## NbTaY2O8 (space group #5), -3% uniaxial strain along [010]
MACE-MPA-0 (machine-learned potential) results
elastic strain energy: 6.534 meV/atom
uniaxial normal stress (compression negative): -5.654 GPa

## TiHfSr2O6 (space group #87), +2.4% biaxial strain in the (110) plane
PBEsol results
remark: doubtful
elastic strain energy: 16.16 meV/atom

## Al9Co2Eu (space group #191), +3% uniaxial strain along [1-100]
MACE-MPA-0 (machine-learned potential) results
elastic strain energy: 4.439 meV/atom
uniaxial normal stress (compression negative): 2.740 GPa

## alpha-quartz SiO2 (space group #154), +1% uniaxial strain along [1-100]
AM05 results
elastic strain energy: 0.107 meV/atom
uniaxial normal stress (compression negative): 0.698 GPa